Computed values

When Pd3VS4 (No. 215) is calculated with DFT-r2SCAN, the colour CIELAB (L*) is 63, the colour CIELAB (a*) is 2, the colour CIELAB (b*) is 3 and the colour CIELAB (C*) is 3.
When PdSbF6 (Fm-3m) is calculated with DFT-r2SCAN, the colour CIELAB (L*) is 16, the colour CIELAB (a*) is 8, the colour CIELAB (b*) is -20 and the colour CIELAB (C*) is 21.
When Ti3GaC2 (P63/mmc) is calculated with DFT-r2SCAN, the colour CIELAB (L*) is 76, the colour CIELAB (a*) is 1, the colour CIELAB (b*) is 1 and the colour CIELAB (C*) is 1.
When La2Rh3PdIn2 (P3m1) is calculated with DFT-r2SCAN, the colour CIELAB (L*) is 78, the colour CIELAB (a*) is -2, the colour CIELAB (b*) is 1 and the colour CIELAB (C*) is 3.
We ran r²SCAN+rVV10 on La6RhSe5 (No. 12) and found that its colour CIELAB (L*) is 53, its colour CIELAB (a*) is 7, its colour CIELAB (b*) is -15 and its colour CIELAB (C*) is 17.
When ZrRhGa (No. 189) is calculated with DFT-r2SCAN, the colour CIELAB (L*) is 78, the colour CIELAB (a*) is -4, the colour CIELAB (b*) is 0.00 and the colour CIELAB (C*) is 4.
When gadolinium dodecaboride (No. 225) is calculated with DFT-r2SCAN, the colour CIELAB (L*) is 65, the colour CIELAB (a*) is -1, the colour CIELAB (b*) is -9 and the colour CIELAB (C*) is 9.
When Mg2Pd3In (No. 164) is calculated with DFT-r2SCAN, the colour CIELAB (L*) is 82, the colour CIELAB (a*) is 5, the colour CIELAB (b*) is 21 and the colour CIELAB (C*) is 21.
When BaPdScSe3 (P21/m) is calculated with r²SCAN+rVV10, the colour CIELAB (L*) is 61, the colour CIELAB (a*) is -5, the colour CIELAB (b*) is -5 and the colour CIELAB (C*) is 7.
When Mg14GaSb (P-6m2) is calculated with DFT-r2SCAN, the colour CIELAB (L*) is 94, the colour CIELAB (a*) is 0.00, the colour CIELAB (b*) is 0.00 and the colour CIELAB (C*) is 0.00.
We ran r²SCAN+rVV10 on Bi3In3S8 (No. 166) and found that its colour CIELAB (L*) is 59, its colour CIELAB (a*) is 2, its colour CIELAB (b*) is -5 and its colour CIELAB (C*) is 5.
When ScZrAu6 (Pmm2) is calculated with DFT-r2SCAN, the colour CIELAB (L*) is 76, the colour CIELAB (a*) is -2, the colour CIELAB (b*) is 11 and the colour CIELAB (C*) is 11.
We ran DFT-r2SCAN on SrMg2Ag3 (No. 63) and found that its colour CIELAB (L*) is 90, its colour CIELAB (a*) is 0.00, its colour CIELAB (b*) is 4 and its colour CIELAB (C*) is 4.
When Ag2HgGeTe2S2 (Fmm2) is calculated with r²SCAN+rVV10, the colour CIELAB (L*) is 62, the colour CIELAB (a*) is 2, the colour CIELAB (b*) is 3 and the colour CIELAB (C*) is 4.
We ran DFT-r2SCAN on La3Pt4Ga7 (No. 12) and found that its colour CIELAB (L*) is 82, its colour CIELAB (a*) is 0.00, its colour CIELAB (b*) is 7 and its colour CIELAB (C*) is 7.
When CaCu5Si2 (No. 71) is calculated with DFT-r2SCAN, the colour CIELAB (L*) is 82, the colour CIELAB (a*) is 1, the colour CIELAB (b*) is 21 and the colour CIELAB (C*) is 21.